Calculated properties

gas-phase reaction AlMe2(O2CH) → AlHMe2 + CO2 | ωB97M(2)//PBE0-D3(BJ) (remark: not checked against measurements) | reaction enthalpy at 298 K: 181.7 kJ mol⁻¹